Task: estimate the r²SCAN result for InAu2Dy2 (space group P4/mbm, #127).
Answer: density 11.97 g/cm3, energy relative to competing phases -13 meV/atom and DOS(EF) 0.63 per eV per atom

Task: estimate the r²SCAN result for WY2N4 (space group Pnma, #62).
Answer: density 6.43 g/cm3, energy relative to competing phases -71 meV/atom and cohesive energy Ec 6.56 eV/atom

Q: What does Boltzmann equation in r2SCAN give for La3Au3Bi3As (space group R3c) (temperature: 300)?
A: The κl,avg (300 K, phonon BTE, r2SCAN) is 1.04 W/(m K), the minimum over directions of the lattice thermal conductivity κl at room temperature from r2SCAN Boltzmann transport is 0.99 W/(m K), the ratio of maximum to minimum directional lattice thermal conductivity at room temperature from the Boltzmann transport equation with the r2SCAN functional is 1.14, the average phonon broadening relative to mode frequency at room temperature from the BTE with the r2SCAN functional is 2.21 % and the proportion of κL due to wave-like phonon tunnelling at room temperature (Boltzmann equation, r2SCAN) is 10.79 %.

Q: What does r2SCAN+rVV10 give for a (11-26)-oriented surface of MgAg2GeTe4 (space group R-3m, #166)?
A: The electron work function is 5.1 eV.